DFT results

rev-vdW-DF2 gives a single Fe adatom on unpassivated Ti-terminated TiN(111) (remark: the program warned about an electronic state; functionals disagree on its spin) a distance to the nearest Ti atom (at the easiest hop's saddle) of 2.31 Å, a height above the clean surface's outermost atom (at the easiest hop's saddle) of 1.77 Å, a Bader charge (at the easiest hop's saddle) of -0.74 e and a magnitude of its Hirshfeld spin moment (at the easiest hop's saddle) of 1.99 μB.
GGA-PBEsol predicts that an isolated Cl adatom on Ti(0001) (remark: the program warned about an electronic state) has a distance to the nearest Ti atom (at the easiest hop's saddle) of 2.45 Å, a height above the clean surface's outermost atom (at the easiest hop's saddle) of 1.88 Å and a magnitude of its Hirshfeld spin moment (at the easiest hop's saddle) of 0.02 μB.